Compound & Space group & Case & Theory & Remark & Magnetic moment [μB/atom] \\
\hline
Li$_2$MnCl$_4$ & I$\bar{4}$2m & spins up-up-down & DFT-PBEsol & - & 0.2 \\
TiNb3S4Se4 & P3m1 & - & r2SCAN+D3(BJ) & doubtful: two programs disagree under rVV10 & 0.2 \\
Cs2CrOBr5 & I4mm & - & DFT-r2SCAN & - & 0.1 \\
Ba$_3$SrNi$_2$Sb$_2$O$_{12}$ & P$\bar{4}$m2 & on the lattice of Ba3SrNi2Bi2O12 & DFT-r2SCAN & - & 0.1 \\
Pb$_2$FeTaO$_6$ & Pmm2 & -1% uniaxial strain along [001] & r2SCAN+SOC & not the ground state & 0.5 \\
Co$_3$CuAl$_2$ & Cm & - & DFT-r2SCAN & doubtful: it relaxed to a cell whose proportions differ from the given one's by over 8% & 0.7 \\
NpSb & Fm-3m & - & WC & - & 2.0 \\
Pb3FeNb2O9 & P-3m1 & on the lattice of Ba3FeNb2O9 & r2SCAN+rVV10 & - & 0.3 \\
CrAu$_3$ & Pm$\bar{3}$m & -1% biaxial strain in the (001) plane & TM & - & 1.1 \\
KNiRhCl$_6$ & P$\bar{3}$1m & - & PBEsol+SOC & - & 0.2 \\
V$_5$Te$_4$ & I4/m & at 3 GPa & BEEF-vdW & doubtful & 0.4 \\
MnGeO$_3$ ilmenite & - & - & DFT-r2SCAN & - & 0.0 \\
MnPdNiGa & I$\bar{4}$m2 & +1% biaxial strain in the (001) plane & SCAN & - & 1.1 \\
FeIr$_6$Cu & P4/mmm & - & DFT-r2SCAN & - & 0.6 \\
Gadox (Gd$_2$O$_2$S) & - & +2.25% biaxial strain in the (11-20) plane, other dimensions held & DFT-r2SCAN & - & 2.8 \\
FeInF$_6$ & R$\bar{3}$m & - & DFT-PBEsol & not the ground state & 0.6 \\